Simulation summary

| Crystal | Space group | Case | Functional | Remark | Result |
|---|---|---|---|---|---|
| an As vacancy near the interface of Al2O3 on As-terminated GaAs(001) | - | 0.7 Å into the GaAs from interface 1, the upper As-terminated (001) face of GaAs against Al2O3 | TASK | one site in one model; includes a wider rearrangement of the stack; the defect moves or rebonds away from this site; the carrier is trapped on other atoms nearby; the same calculation in HSE06 missed its lab check | transition level above valence band of GaAs (-1/-2) 1.48 eV |
| in-layer H interstitial defect in free-standing ML 1T-HfSe$_2$ | - | - | HSE06 hybrid DFT | depends on the cell's size; the same atoms are lower as another defect; not checked against measurements | formation energy when neutral (from H2 gas) 1.70 eV |
| amorphous SiO$_2$ after drying, with 1.4 free OH/nm² and exposed, strained Si centers | - | N atom (bonded to 2 C and Sn; one of 2 alike) of intact adsorbed Sn(NMe2)4, coverage 0.69 per nm² | r²SCAN on r²SCAN+rVV10 geometries | one small patch, and a learned potential made the glass; the surface is metastable, as it has a lower form | Bader charge of N (ground state) -1.31 e; Bader charge of N (with the core hole, counting its charge) -1.20 e; adsorbate's gain of Bader electrons with the core hole (which overstates the charge transfer) 0.13; range of the initial-state N 1s shifts over the like atoms (highest less lowest) 0.22 eV |
| Si diffusion along the Σ13 (431)[$\bar{1}$11] symmetric tilt grain boundary in bcc Mo | - | - | r2SCAN meta-GGA | this method missed its lab check | activation energy including any defect formation (along [-111]) 1.80 eV; activation energy including any defect formation (along [2-57]) 3.04 eV; activation energy in the easiest direction minus the bulk's -2.44 eV; activation energy in the easiest direction minus the bulk's, plus the segregation energy -3.20 eV |
| In-Ga-Zn oxide (amorphous, 10:1:1 metal atomic ratio) | - | O atom (bonded to 2 In and 1 Zn; to 3 In and 1 Zn without the defect; 2.72 Å from the defect) at interstitial H (charge -1; as H on metal; nearest metals In at 1.9 Å, In at 2.0 Å, Zn at 2.5 Å, In at 3.0 Å and In at 3.6 Å) | r2SCAN meta-GGA | not checked against measurements; a learned potential made the glass; usually not the lowest form at this charge; without the cell's charged background, about 0.2 eV higher per unit of positive charge; with the core hole its sign may differ | initial-state O 1s binding-energy shift (relative to its element's mean in the defect-free film) -0.49 eV; initial-state O 1s binding-energy shift (relative to the same atom without the defect) -0.62 eV |
| Si$_{28}$B$_6$P$_4$O$_{75}$ model of BPSG with three B and two P for every 14 Si | - | reaction Si-O + HCl → Si-Cl + H-O of one molecule with one Si-O bond, mean over 3 typical bonds | rev-vdW-DF2 on r²SCAN+rVV10 geometries | the same calculation in r2SCAN+rVV10 missed its lab check on reaction energies; the glass is a bond-switching model; at some sites the attacked bond doesn't fully break | reaction energy (from the free gas and the empty glass, negative if favourable) 1.14 eV |
| clean Rh(111) | - | band of the C-O stretch of O bonded to C and Rh (one mode per cell) at the reacting site after the step CoCp(CO)2 → Co(C5H5)(CO)* + CO*, 1.0 nm² cell | rev-vdW-DF2 | the product may have lower forms | mean length of the stretching bonds 1.244 Å |
| SiH2CH3 adsorbed on Si-terminated CoSi2(111) precovered with 9.9 Cl per nm² | - | 1.12 nm² cell | optB88-vdW//rev-vdW-DF2 | the same calculation in rev-vdW-DF2 missed its lab check on clean surfaces; the surface itself rearranges; the layer rearranges into a higher form than its reference, and a lower one may exist; an adsorbed state may be short-lived; the layer has a lower arrangement that the search missed; may include a further rebuilding of the surface | formation energy (against CH4(g), SiH4(g) and H2(g)) 0.55 eV; change in adsorption energy from the clean surface (positive if weaker) 1.13 eV |
| precursor complex for gas-phase protolysis, Ti(CH$_3$CH(CH$_3$)O)4 + CH$_3$OH → Ti(CH$_3$CH(CH$_3$)O)3(CH$_3$O) + CH$_3$CH(CH$_3$)OH | - | singlet | r²SCAN-D4//ωB97X-D3(BJ) | not checked against measurements | enthalpy at 298 K relative to the separated reactants -37.9 kJ/mol |
| Ti replacing Si at the (103)[010] STGB in C11b MoSi$_2$ | - | one solute atom per 0.99 nm² | r2SCAN meta-GGA | not checked against measurements | segregation energy from a substitutional site in bulk MoSi2 (negative if bound) (most stable site) -1.50 eV |
| aminated monoclinic HfO2(001), with 3.8 bridging NH2 and 3.8 bridging OH per nm² | - | surface Hf atom (bonded to 5 O and N, and to F of the adsorbate; 1.2 Å below the adsorbate-free surface's top heavy atom; one of 2 alike) beside reacted MoF6 (split into F5Mo (on O) and F (on Hf)), coverage 0.95 per nm² | r²SCAN ΔSCF on r²SCAN+rVV10 geometries | its lab check passed, but had no case like this; the surface is metastable, as it has a lower form; its calibration, in a metal, may not carry over; other products may be lower; less sure for a transition metal in a compound | core-level Hf 4f7/2 binding energy (from the vacuum level of the adsorbate-free surface, calibrated to one measured line) 20.66 eV |
| amorphous InGaZnO$_4$ (a-InGaZnO$_4$) | - | O atom (bonded to 1 In, 1 Ga and 2 Zn; 3.34 Å from the defect) at interstitial H (charge +1; as a hydroxyl; nearest metals In at 2.5 Å, Zn at 2.5 Å, Zn at 2.5 Å, Ga at 2.8 Å and Zn at 3.1 Å) | HSE06 on r²SCAN geometries | such values missed their lab check; a learned potential made the glass | quadrupole coupling C_Q of ¹⁷O 2.92 MHz |
| corundum (aluminum(III) oxide) | - | C–Ge complex ($\mathrm{C_{Al}}$–$\mathrm{Ge_{Al}}$), charge 0, C3 symmetry | r2SCAN meta-GGA | - | mean distance from C to 3 O neighbours (for the defect's C) 1.505 Å; net spin moment 0 μB |
| zinc telluride (ZnTe) | F$\bar{4}$3m, cubic | substitutional Na on the Zn site at the Te-core 30° Shockley partial, Burgers vector 1/6⟨112⟩, line along ⟨110⟩, glide plane (111), lowest core structure found, one defect per 17.3 Å of line | dielectric-dependent r²SCAN hybrid on r²SCAN geometries | the same calculation in r2SCAN missed its lab check in Si; the core shifts or is rebuilt, so it depends on the defects' spacing; includes the potential of a charged line, which depends on the cell | binding energy to the dislocation (positive if they attract, Fermi level at mid-gap, charge +1 at the core and -1 in the bulk) 0.15 eV |
| one F atom replacing one O atom in amorphous In-Ga-Zn oxide (In:Ga:Zn atomic ratio 1:3:6) | - | at an O site originally bonded to Ga at 1.82 Å, Zn at 1.87 Å, Zn at 1.94 Å | HSE06 (relaxed in HSE06) | a learned potential made the glass; not checked against measurements; one site in one model | Fermi level, counted upwards from the conduction band minimum, at which the ion takes two electrons and parts into a neutral O vacancy and a distant ion (charge +1) -0.12 eV |
| extra Sr atom in hydrogenated amorphous silicon carbide (SiC:H) with 42% H | - | Fermi level at mid-gap | PBEsol on r²SCAN geometries | not checked against measurements; the glass is a bond-switching model; no lower charge was tried | most stable charge state 0.00 e |
| AB-type thermal ALD process (A = NiCp2, B = Al(CH$_3$)$_3$) for Ni$_2$Al$_3$ on the Al-terminated Ni$_2$Al$_3$(10$\bar{1}$1) surface | - | doses: 10 Pa for 2 s then 100 Pa for 10 s, with 5 s purges | a mean-field microkinetic model on RPBE//rev-vdW-DF2 (worse than guessing on published processes) | this model missed its lab check; the model has no sink for the precursor's carbon, so any that stays limits growth; no growth of Ni2Al3, with solid C favoured; that may be false, as this functional puts deposition too far uphill | net Al growth per cycle (200 °C) 0.00 atoms/nm²; net Ni growth per cycle (200 °C) 0.00 atoms/nm² |
| gas-phase reaction Ru(cymene) + C6H5OH → RuH(OC6H5)(cymene) | - | second reactant: a molecular model of a phenolic hydroxyl; surface modeled: an oxidised carbon mask, or a resist; cymene: p-cymene | r²SCAN-D4//ωB97X-D3(BJ) (ωB97X-V for some structures) | not checked against measurements; the new group bends back onto the metal, which a surface may not allow | reaction enthalpy at 298 K -234.6 kJ/mol |
| the aqueous oxidation of the Si-As bond of SiF3-AsH2 (a cluster model of arsenic-doped silicon) by H2O2 | - | 3 further explicit waters, etchant at 1 mol/L, multistep oxidation | ωB97M-V/C-PCM//B3LYP-D4 | this method missed its lab check; the change with temperature is unreliable | log10 of the Eyring rate per bond in s⁻¹ (80 °C, 1 mol/L of etchant) 0.0 |
| RuO2 | P42/mnm | He trapped at a vacancy of Ru, He next to 6 O | r²SCAN+rVV10 on rescaled r²SCAN geometries | not checked against measurements; run without spin, though r2SCAN would give the crystal moments | binding energy of interstitial He to the vacancy (positive if they attract, without zero-point energy) 1.51 eV; binding energy of interstitial He to the vacancy (positive if they attract, with zero-point energy from r2SCAN) 1.54 eV |
| HfZrO4 | Pc | Al on Zr's site, net spin 1 μB at charge 0 and 0 μB at charge -1 | r2SCAN meta-GGA | the same atoms are lower as another defect | mass-weighted displacement ΔQ between the charge states (0/-1) 2.75 amu^½ Å; largest displacement of an atom between the charge states (0/-1) 0.18 Å |
| isolated Ga adatom on single-layer WSe$_2$ | - | - | r²SCAN+rVV10 | - | distance to the nearest Se atom (at the easiest hop's saddle) 2.78 Å; height above the clean surface's outermost atom (at the easiest hop's saddle) 2.26 Å; Bader charge (at the easiest hop's saddle) 0.44 e; magnitude of its Hirshfeld spin moment (at the easiest hop's saddle) 0.31 μB |
| orthorhombic lead(II) zirconate | - | Re atom occupying a Pb lattice site ($\mathrm{Re_{Pb}}$), on the 4h site with 8 O neighbours at a mean 2.73 Å | r²SCAN with HSE06 band edges | spin-orbit coupling matters here, and is left out; less sure for a partly filled d or f shell; an unsure finite-size correction; the host's gap is unsure | transition level above valence band (+5/+4) 1.25 eV; transition level below conduction band (+5/+4) 2.61 eV |
| perovskite BaTiO$_3$ with 1 Ba replaced by La and 1 Ti by Ga in a supercell of 8 formula units | - | one quasi-random cell, stress-free, space group R3m, pseudocubic axes a ≤ b ≤ c | DFT (PBEsol) | not checked against measurements; includes local shifts around the defects | mean polar displacement of Ti along a 0.071 Å; mean polar displacement of Ti along b 0.071 Å; mean polar displacement of Ti along c 0.071 Å |
| Si$_3$H$_8$* → SiH$_3$SiHSiH$_3$* + H* on CoSi(100) (Co/Si-terminated) with 0.6 nm⁻² of preadsorbed 1,4-diisopropyl-1,4-diazabutadiene | - | 1.56 nm² cell, iPr-dad: 1,4-diisopropyl-1,4-diazabutadiene | r²SCAN+rVV10//rev-vdW-DF2 | the same calculation in rev-vdW-DF2 missed its lab check on clean surfaces' barriers; the slab's lower magnetic state isn't used; the clean surface's value is doubtful; the clean surface's cell may differ in width | energy of the transition state less that on the clean surface, both relative to the gas -0.02 eV |
| the second intermediate in the aqueous cleavage of the Si-O bond of SiF3-OSi(OH)3 (a cluster model of SiO2) by water | - | 6 further explicit waters, in pure water, associative path; at this point: adduct | ωB97M-V/SMD//B3LYP-D4 | - | Si-O Wiberg bond order (bond to the leaving group) 0.68; intrinsic atomic orbital charge on the central Si 2.00 e; intrinsic atomic orbital charge on the leaving O -1.03 e |
| In-Ga-Zn oxide (amorphous, 3:1:1 metal atomic ratio) | - | O atom (bonded to 2 In and 2 Zn; to 2 In and 1 Zn without the defect; 3.25 Å from the defect) at an O vacancy with one H 3.6 Å away (charge -1; as H on metal; the missing O was bonded to 2 In and 1 Zn; the metals nearest to the vacant site are In at 1.6 Å, In at 2.1 Å, In at 2.2 Å, Zn at 2.6 Å and Zn at 3.1 Å) | HSE06 on r²SCAN geometries | such values missed their lab check; a learned potential made the glass; it may ionize in a larger cell; metals trap two of the electrons, and in HSE06 such forms are almost never as stable as charge +1 | quadrupole coupling C_Q of ¹⁷O 2.23 MHz |
| bixbyite diindium trioxide | - | Ga–O complex ($\mathrm{Ga_{In}}$–$\mathrm{O_{i}}$), charge +1, spin 1/2, on the In site with 6 O at a mean 2.19 Å, about C1 symmetry, nucleus: O with 1 Ga at 1.96 Å and 3 In at 2.18 to 2.29 Å, 2.57 Å from the atom with the most spin | r²SCAN on HSE06 geometries | - | net spin on the atom (in its Voronoi cell) 0.038 electrons |
| reaction AlH3(N(CH3)3)* → AlH3* + N(CH3)3* on Al-terminated Al3Ti(110) precovered with 17.9 Ti per nm² | - | 1.4 nm² cell | harmonic transition-state theory on r²SCAN+rVV10//rev-vdW-DF2 | the same calculation in rev-vdW-DF2 missed its lab check on clean surfaces' barriers; may include the slab's own magnetism; the program warned about an electronic state; an adsorbed state may be short-lived; it may split as it lands; the surface itself rearranges; may be too fast, as any rise to the separated fragments isn't counted; further bonds break past the saddle | log10 of the forward rate constant in s⁻¹ (200 °C) 5.8; log10 of the forward rate constant in s⁻¹ (300 °C) 7.3; log10 of the forward rate constant in s⁻¹ (400 °C) 8.3 |
| amorphous oxide of In and Ga in the atomic ratio 2:1 | - | O atom (bonded to 2 In and 1 Ga; 3.45 Å from the defect) at an O vacancy (charge +2; the missing O was bonded to 3 In; nearest metals In at 1.8 Å, In at 2.1 Å, In at 2.5 Å, In at 3.3 Å and Ga at 3.3 Å) | r2SCAN meta-GGA | such values missed their lab check; a learned potential made the glass; includes a lasting rearrangement of the glass | quadrupole coupling C_Q of ¹⁷O 4.84 MHz; field-gradient asymmetry η 0.47 |
| amorphous In-Zn oxide (In:Zn = 2:1) | - | O atom (bonded to 4 In; 2.04 Å from the defect) at an O vacancy (charge +2; the missing O was bonded to 3 In; nearest metals In at 1.9 Å, In at 2.2 Å, In at 2.5 Å, In at 3.0 Å and In at 3.2 Å) | r2SCAN meta-GGA | not checked against measurements; a learned potential made the glass; without the cell's charged background, about 0.2 eV higher per unit of positive charge; with the core hole its sign may differ | initial-state O 1s binding-energy shift (relative to its element's mean in the defect-free film) 0.16 eV; initial-state O 1s binding-energy shift (relative to the same atom without the defect) -0.25 eV |
| Si–Cl bond scission via acid hydrolysis with H$_3$O⁺(aq) in the post-halogen-etch silicon model cluster Si(SiH$_3$)$_3$–Cl | - | 1 further explicit water, etchant at 1 mol/L, direct path with no adduct | ωB97M-V/C-PCM//B3LYP-D4 | this method missed its lab check; no saddle was found, so a constrained structure stands in for it; with so few waters the separated reactants lie too high, so the etchant seems too reactive | Gibbs energy of the transition state relative to the separated reactants (Si-O forms and Si-Cl breaks, 25 °C) 120.3 kJ/mol |